Calculated properties

crystal; symmetry; method; result
KLiCuF6; C2/m; r2SCAN shifted to the HSE06 gap; "computed onset above band gap 0.00 eV; onset of direct absorption at 10 per μm 1.10 eV; direct absorption at 589 nm 40 per μm; efficiency of an ideal solar cell 0.5 μm thick by direct absorption 31.9 %"
Y3Mg2Zn2; C2/m; r2SCAN; bulk modulus 51 GPa
Y2TiPt9; P4/mmm; r2SCAN; "electrons per atom (filled shells, Y 4d) 2.2; band centre from the Fermi level (filled shells, Y 4d) -3.42 eV; electrons per atom (filled shells, Ti 3d) 2.7; band centre from the Fermi level (filled shells, Ti 3d) -2.98 eV; electrons per atom (filled shells, Pt 5d) 9.0; band centre from the Fermi level (filled shells, Pt 5d) -3.29 eV"
HoNiC2; Amm2; r2SCAN; "absorption of a small sphere in water (400 to 700 nm) 15 μm²/μm³; absorption of a small sphere in water (700 to 1350 nm) 7.3 μm²/μm³"
C14H18Ag2I4N2; P-1; r2SCAN+rVV10; "electrons per atom (filled shells, H 1s) 0.7; band centre from the valence band top (filled shells, H 1s) -6.54 eV; electrons per atom (filled shells, I 5p) 5.6; band centre from the valence band top (filled shells, I 5p) -1.35 eV"
TlHPO3; P2_1/c; r2SCAN shifted to the HSE06 gap; "onset of direct absorption at 1 per μm 4.51 eV; computed onset above band gap 0.02 eV; onset of direct absorption at 10 per μm 5.43 eV; direct absorption at 589 nm 0.00 per μm; efficiency of an ideal solar cell 0.5 μm thick by direct absorption 0.0 %"
Hf3Co8Au; P3m1; r2SCAN; "sizes of spin moments (with spin-orbit coupling, Hf) 0.29 μB; net spin moment (with spin-orbit coupling) 10.45 μB per formula unit"
Sc3PtAuIn3; P-6; r2SCAN; "unscreened plasma energy of free electrons 4.13 eV; least unscreened plasma energy over polarisations 2.98 eV; lowest plasmon 12.54 eV; plasmonic quality −ε1/ε2 at 633 nm 0.22; sunlight absorbed by an opaque piece 39 %; daylight through a 10 nm film 25 %"